Calculated properties

scandium-doped AlN, hexagonal BN-like polymorph with planarity enforced, 33.3% cation-site doping, epitaxially strained to the (0001) plane of the wurtzite phase at +3% biaxial strain, single Al32Sc16N48 SQS by r²SCAN+rVV10 -> mean Bader charge of Al 2.51 e, mean Bader charge of Sc 1.87 e, mean Bader charge of N -2.30 e
the gas-phase reaction Fe(CO)4(PMe3) → Fe(CO)3(PMe3) + CO by a collision-limit estimate on ωB97M-V//PBE0-D3(BJ) (remark: not checked against measurements; unsure, as CCSD(T) disagrees; a ground state's spin is unsure) -> log10 of an upper bound on the high-pressure rate constant in s⁻¹ (200 °C) 3.3, log10 of an upper bound on the high-pressure rate constant in s⁻¹ (300 °C) 6.2, log10 of an upper bound on the high-pressure rate constant in s⁻¹ (400 °C) 8.3
gaseous SnMe, name: methyltin by ωB97M-V//ωB97X-D3(BJ) -> change in the cation's energy on relaxing from the neutral's geometry -0.03 eV, change in the anion's energy on relaxing from the neutral's geometry -0.04 eV
CH3CH2CH3(a) → CH3CH2CH2(a) + H(a) on the Ru(10-11) facet by rev-vdW-DF2 (remark: not checked against measurements) -> reaction energy (each species adsorbed separately) -0.51 eV
amorphous SiO2 with 4.1 OH per nm², reaction [C4H11O2Si]* + Ru(tmm)(CO)3 → [C4H11O2Si]Ru(tmm)(CO)2* + CO (Ru(tmm)(CO)3 = tricarbonyl(trimethylenemethane)ruthenium) at a full inhibitor layer of butyltrihydroxysilane (bound by Si(nBu)(OH)3 + H* → SiC4H11O2* + H2O; 2.8 per nm²), 1.45 nm² cell, gas at 10 Pa by transition-state theory on optB88-vdW//r²SCAN+rVV10 (remark: not checked against measurements; one patch of a glass that a learned potential made; the separated products may be too high; the slab has a lower form; with estimated vibrations) -> Arrhenius activation energy of desorption of the gaseous product (250 °C) 0.33 eV, log10 of the rate constant of desorption of the gaseous product in s⁻¹ (250 °C) 12.0
OH-terminated amorphous Al2O3 (7.2 OH nm⁻²), reaction C2H2N3* + H2 → triazole + H* at a full inhibitor layer of 1,2,4-triazole (bound by triazole + OH* → C2H2N3* + H2O; 2.7 per nm²), 1.11 nm² of surface per supercell by r²SCAN+rVV10 (remark: one patch of a glass that a learned potential made; the slab has a lower form) -> H-N distance at the transition state (a bond that the reaction forms) 1.20 Å, H-Al distance at the transition state (a bond that the reaction forms) 1.77 Å, H-H distance at the transition state (a bond that the reaction breaks) 1.19 Å, N-Al distance at the transition state (a bond that the reaction breaks, shorter of two) 1.99 Å, N-Al distance at the transition state (a bond that the reaction breaks, longer of two) 2.61 Å, lower bound on the transition state's imaginary frequency 860 cm-1
CHC* → C2* + H* on the Al-terminated RuAl(100) surface by RPBE//rev-vdW-DF2 -> activation barrier from the adsorbed reactant 0.81 eV
aqueous cleavage of the Hf-O bond of Hf(OH)3-OZr(OH)3 (a cluster model of doped or mixed HfO2) by H2O2 (keeping its O-O bond), 3 additional explicit waters, etchant concentration 1 mol/L, via initial coordination of the entering group to the metal by ωB97M-V/C-PCM//B3LYP-D4 (remark: this method missed its lab check; includes the metal's uptake of water; the metal may hold too few waters; forms with a further bridge, which can be much lower, were left out) -> Gibbs energy of the reactant complex relative to the separated reactants (25 °C) -63.5 kJ/mol, Gibbs energy of the first transition state relative to the separated reactants (Hf-O forms, 25 °C) -58.6 kJ/mol, Gibbs energy of the first intermediate relative to the separated reactants (with the bond whole and a new group other than water on the metal, 25 °C) -107.2 kJ/mol, Gibbs energy of the second transition state relative to the separated reactants (H transfer, 25 °C) -97.5 kJ/mol, Gibbs energy of the second intermediate relative to the separated reactants (with the bond whole and a new group other than water on the metal, 25 °C) -105.0 kJ/mol, Gibbs energy of the third transition state relative to the separated reactants (Hf-O forms and 2 H transfers, 25 °C) -91.5 kJ/mol
outward diffusion of H at the Al-terminated γ-TiAl(110) surface, indices of the four-atom cell, 1.5 H atoms/nm², from its most stable site up to 2.15 Å deep to that on the surface by RPBE on rescaled rev-vdW-DF2 geometries (remark: not checked against measurements) -> overall barrier (without zero-point energy) 0.44 eV
a Ga dangling bond (backed by three N) near the interface of Al2O3 on Al0.25Ga0.75N(0001), 0.9 Å into the Al0.25Ga0.75N from interface 1, the Ga face, (0001), of Al0.25Ga0.75N against Al2O3, total charge 0, reaction: Ga-H + H′2 → Ga-H′ + HH′ by r²SCAN+rVV10 (remark: one path at one site in one model; not checked against measurements) -> forward barrier 1.10 eV, reverse barrier 1.47 eV, reaction energy (final less initial state) -0.37 eV
dipolar dissociation (DD) channel e⁻ + SiCl3(SH) → [SH]⁻ + [SiCl3]⁺ + e⁻ (gas phase) by CCSD(T)//ωB97X-D3(BJ) (remark: not checked against measurements) -> thermochemical threshold energy at 0 K 9.40 eV
the gas-phase reaction La(OtBu)3 → La(OH)(OtBu)2 + Me2C=CH2 by ωB97M(2)//PBE0-D3(BJ) (remark: not checked against measurements) -> activation enthalpy at 298 K (one step) 273.1 kJ/mol